Simulation summary

Q: What does LDA give for an ultrathin sheet of alpha-TiNBr (N = 2 layers)?
A: The conduction band minimum below the vacuum level is 5.9 eV.

Q: What does PBE give for the Ir1 Mo1 O5 (010) surface (space group Amm2) (film thickness 7.9 Å)?
A: The nearest-neighbor distance averaged over all atoms is 1.874 angstrom, the z_max − z_min of the slab's atomic positions is 7.522 angstrom and the minimum atomic pair distance r_min is 1.774 angstrom.

Task: estimate the PBEsol result for a (100) surface slab of Cu3 Si1 (~7 Å thick).
Answer: electron work function 4.7 eV

Task: estimate the r²SCAN result for the pyrite-type PdSe2 (100) surface (film thickness 12.6 Å).
Answer: surface energy per unit area 0.3 J m⁻²

Task: estimate the PBE result for Ti4C3N (space group R-3m).
Answer: lattice constant a 3.050 angstrom, lattice parameter c 29.85 angstrom, volumetric mass density 5.003 g/cc, nearest-neighbor distance averaged over all atoms 2.139 angstrom and minimum atomic pair distance r_min 2.123 angstrom

Task: estimate the LDA result for As1 In4 P3 (space group P-43m).
Answer: theoretical gap between the highest occupied and lowest unoccupied levels 0.076 eV

Q: What does optB88-vdW give for Ti2AlC MAX phase (space group P63/mmc) (remark: doubtful: it includes the strain energy of another functional's geometry)?
A: The heat of formation is -0.8 eV atom⁻¹.

Q: What does LDA give for Y3ThN4 (space group Pm-3m)?
A: The V/N is 15 A^3/atom.

Task: estimate the PBEsol result for the O3 Y2 (001) surface (space group P-421c) (film thickness 8.8 Å).
Answer: nearest-neighbor distance averaged over all atoms 2.086 angstrom, z_max − z_min of the slab's atomic positions 7.604 angstrom and minimum atomic pair distance r_min 2.009 angstrom

Q: What does PBEsol give for Zr6FeTe2 (space group P31m)?
A: The DOS within ~0.4 eV of EF is 0.851 states/eV per atom.

Task: estimate the PBEsol result for the Ni2 Pd1 (11-20) surface (space group P-3m1) (film thickness 6.5 Å).
Answer: electron work function 4.7 eV

Q: What does PET-OMat-S (machine-learned potential) give for Ge4 Pb1 Si1 Ta2 (space group P-42m)?
A: The Voigt–Reuss–Hill shear modulus is 9.44 GPa, the Hill-averaged Young's modulus is 26.98 GPa and the highest Gamma-point phonon wavenumber of the calculated cell is 334.2 cm^-1.

Q: What does vdW-DF-cx give for a neutral phosphorus monovacancy (site 6 of 6) in Al1 Ga1 P2 (space group P3m1) (36-atom supercell, referenced to the pure elements) (remark: doubtful: it includes the strain energy of another functional's geometry)?
A: The defect formation energy is 3.0 eV.

Q: What does PBE give for the Sn2 Zr1 (010) surface (space group Fddd) (film thickness 7.3 Å)?
A: The nearest-neighbor distance averaged over all atoms is 2.966 angstrom, the z_max − z_min of the slab's atomic positions is 6.219 angstrom and the minimum atomic pair distance r_min is 2.893 angstrom.

Task: estimate the WC result for the Te8 Ti1 W1 (100) surface (space group P422) (film thickness 12.9 Å).
Answer: electron work function 4.8 eV

Task: estimate the SevenNet-0 (machine-learned potential) result for Ni1 Pt2 Ru1 Si4 (space group Pm).
Answer: V/N 14 A^3/atom

Q: What does HSE06@PBE give for palladium incorporated on the germanium sublattice in Ge1 O4 Si1 (space group Cmmm) (on 1 of 4 sublattice sites)?
A: The theoretical largest energy gap near the Fermi level is 2.758 eV and the theoretical gap between the highest occupied and lowest unoccupied levels is 2.758 eV.

Q: What does PBEsol give for the Mo2 Nb2 W1 (100) surface (space group C2/m) (film thickness 6.5 Å)?
A: The theoretical band gap Eg is 0.0 eV.

Task: estimate the PBE result for double perovskite Ba2CaOsO6.
Answer: DOS within ~0.2 eV of EF 0.471 states/eV per atom, electron spin polarization in an energy window around EF 86.92 % and max. atomic spin moment ms 0.841 μ_B

Q: What does PBEsol give for a neutral silicon-on-germanium antisite (site 2 of 2) in Ge3 Si1 (space group C2/m) (biaxial ε∥ = +0.8% in (100) ({111} in cubic indices), 32 atoms/cell)?
A: The mean outward displacement of first-shell atoms from the defect site is -0.039 angstrom and the greatest distance moved by any host atom is 0.042 angstrom.

Task: estimate the vdW-DF-cx result for the C3 Hf1 Ta2 (001) surface (space group I4/mmm) (film thickness 20.2 Å) (remark: doubtful: it includes the strain energy of another functional's geometry).
Answer: surface energy per unit area 2.1 J m⁻²

Q: What does r²SCAN give for chromium incorporated on the manganese sublattice in Cl2 H4 Mn1 O2 (space group C2/m) (on 1 of 4 sublattice sites) (remark: not the ground state)?
A: The theoretical largest energy gap near the Fermi level is 1.657 eV and the theoretical gap between the highest occupied and lowest unoccupied levels is 1.657 eV.

Task: estimate the HSE06@PBE result for the Ca1 H4 Rb2 (001) surface (space group I4/mmm) (film thickness 7.3 Å).
Answer: conduction band minimum below the vacuum level 0.7 eV

Task: estimate the LDA result for a neutral indium self-interstitial in As2 Ga1 In3 Sb2 (space group Pm) (32-atom supercell, referenced to the pure elements) (remark: doubtful: it includes the strain energy of another functional's geometry).
Answer: defect formation energy 0.9 eV

Q: What does GW (G0W0@PBE) give for SnGeSi10 (space group Pm)?
A: The theoretical band gap Eg is 0.7 eV.

Q: What does HSE06@PBE give for a sheet of Sn2Ge2SeS7 (remark: doubtful)?
A: The VBM depth below vacuum is 6.9 eV.

Q: What does PBE give for lead incorporated on the gallium sublattice (6-fold site) in Ga1 In1 Sb2 (space group Cm) (on 1 of 8 sublattice sites) (remark: doubtful: it includes the strain energy of another functional's geometry)?
A: The energy of substitution is 0.1 eV.

Task: estimate the r²SCAN result for the (010) surface of MgCd3O4 (space group Amm2) (8.6 Å film).
Answer: conduction band minimum below the vacuum level 4.4 eV

Task: estimate the PBE result for tin incorporated on the germanium sublattice (site 2 of 9) in Ge9 N16 Si3 (space group P1) (on 1 of 9 sublattice sites) (remark: doubtful).
Answer: energy of substitution 1.3 eV

Task: estimate the PBEsol result for the (110) surface of NbRh (space group P4/mmm) (8.0 Å film).
Answer: electron work function 4.5 eV

Task: estimate the rev-vdW-DF2 result for the N1 W1 (10-10) surface (space group P63mc) (film thickness 7.6 Å) (remark: doubtful: it includes the strain energy of another functional's geometry).
Answer: surface energy per unit area 1.7 J m⁻²

Task: estimate the PBEsol result for the ilmenite ZnSnO3 (0001) surface (film thickness 14.0 Å).
Answer: VBM depth below vacuum 7.0 eV